Calculations on an In atom (bonded to 6 O; 3.42 Å from the defect) at interstitial H (charge -1; as H on metal; nearest metals Zn at 1.8 Å, In at 2.0 Å, Zn at 2.1 Å, Ga at 3.1 Å and Ga at 3.4 Å) in amorphous InGaZnO4 (cooled at 3 K/ps) with r2SCAN (remark: not checked against measurements; a learned potential made the glass; usually not the lowest form at this charge; includes a lasting rearrangement of the glass; without the cell's charged background, about 0.2 eV higher per unit of positive charge; with the core hole its sign may differ) yield an In 1s binding energy shift without final-state effects, relative to the In average in the defect-free film of -0.23 eV and an initial-state In 1s core-level binding energy shift relative to the same atom in the defect-free structure of -0.07 eV. Calculations on an In atom (with a share of the trapped electrons; neighbours O at 2.14, 2.15, 2.17, 2.18 and 2.27 Å; nearest metal In at 3.12 Å; 2.39 Å from the defect) at an O vacancy (charge 0; the missing O was bonded to 3 In; nearest metals In at 1.9 Å, In at 2.4 Å, In at 3.1 Å, In at 3.7 Å and In at 3.8 Å) in amorphous form of In$_2$O$_3$ with r2SCAN (remark: not checked against measurements; a learned potential made the glass; the structure isn't a minimum in HSE06; it may ionize in a larger cell; includes a lasting rearrangement of the glass; with the core hole its sign may differ) yield an In 1s binding energy shift without final-state effects, relative to the In average in the defect-free film of 0.35 eV and an initial-state In 1s core-level binding energy shift relative to the same atom in the defect-free structure of 0.32 eV.